{"compound": "rhombohedral Y3ScO6", "space_group": "No. 148", "system": "Ag_Y, 1 in every 12 substituted", "method": "hybrid DFT (HSE06)", "lattice constant a [Å]": 9.348, "lattice constant c [Å]": 11.09, "mean distance from the doped site to its 6 nearest neighbours [Å]": 2.285, "change in volume per atom [%]": -0.183}
{"compound": "tetragonal CuAsO4", "space_group": "No. 109", "system": "(110) surface, t_film = 9.0 Å", "method": "DFT-LDA", "electron affinity [eV]": 7.73}
{"compound": "hexagonal NaICl2", "space_group": "No. 194", "system": "(10-10) surface, t_film = 3.8 Å", "method": "vdW-DF3-opt2", "electron affinity [eV]": 4.07}
{"compound": "tetragonal SrRu2Ge2", "space_group": "No. 139", "system": "(101) surface, t_film = 11.9 Å", "method": "DFT (PBEsol)", "surface energy [J/m²]": 1.74}
{"compound": "tetragonal Ti2NiB2", "space_group": "No. 127", "system": "Co_Ni, 1 in every 8 substituted", "method": "DFT (r2SCAN)", "lattice constant a [Å]": 5.513, "lattice constant c [Å]": 3.399, "mean distance from the doped site to its 4 nearest neighbours [Å]": 2.204, "change in volume per atom [%]": -0.139}
{"compound": "triclinic BaLaZnNbO6", "space_group": "No. 1", "system": "F_O (site 3 of 6), 1 in every 24 substituted", "method": "hybrid DFT (HSE06)", "remark": "doubtful: the cells may differ in a second way, such as a distortion that only some of them made, so their differences needn't come from the stated change", "lattice constant a [Å]": 5.740, "lattice constant b [Å]": 5.724, "lattice constant c [Å]": 5.709, "mean distance from the doped site to its 2 nearest neighbours [Å]": 2.201, "change in volume per atom [%]": 0.938}
{"compound": "CdGeP2 chalcopyrite", "system": "Pb_Ge, 1 in every 8 substituted", "method": "DFT (PBEsol)", "substitution energy [eV]": 1.05}
{"compound": "tetragonal Ta3Cu2", "space_group": "No. 139", "method": "PET-OMAD-S (machine-learned potential)", "energy of formation [eV per atom]": 0.04}
{"compound": "In6GaP5As2", "space_group": "Cm", "system": "Te substituting for As (site 1 of 2), 1 in 6", "method": "DFT-LDA", "remark": "doubtful: it includes the strain energy of another functional's geometry", "substitution energy [eV]": 0.78}
{"compound": "monoclinic Mg2Zn3S4O", "space_group": "No. 5", "method": "r2SCAN+D3(BJ)-ATM", "hole mass (harmonic mean over directions) [m_e]": 0.611, "energy of mixing from Mg2Zn3O5 and Mg2Zn3S5 in the C2 structure [meV/atom]": 20.46}
{"compound": "rhombohedral Ga5Al2P7", "space_group": "No. 160", "system": "neutral V_Ga (site 5 of 5), 42-atom host supercell", "method": "DFT (r2SCAN)", "mean outward shift of the defect site's first shell of neighbours [Å]": -0.127, "largest shift of a host atom [Å]": 0.136}
{"compound": "tetragonal Ta2Ru3IrAl2", "space_group": "No. 99", "system": "(110) surface, t_film = 10.8 Å", "method": "DFT (PBEsol)", "surface energy [J/m²]": 2.29}
{"compound": "Cs2H4AsPO8", "space_group": "C2", "method": "TPSS", "remark": "doubtful: it includes the strain energy of another functional's geometry", "energy of mixing from CsH2PO4 and CsH2AsO4 in the Fdd2 structure [meV/atom]": 0.740}
{"compound": "ZrSOI2", "space_group": "P-1", "method": "r2SCAN+D3(BJ)", "remark": "doubtful", "mean electron mass [electron masses]": 2.30}
{"compound": "rhombohedral Hf2ZrN2", "space_group": "No. 160", "system": "C_N (site 1 of 2), 1 in every 14 substituted", "method": "DFT (r2SCAN)", "density of states within about 0.4 eV of the Fermi level [states/eV per atom]": 0.558}
{"compound": "monoclinic ordered Cs2Te2.5Se0.5", "space_group": "No. 8", "method": "PET-OMAD-S+D3(BJ) (machine-learned potential)", "energy of formation [eV per atom]": -0.76}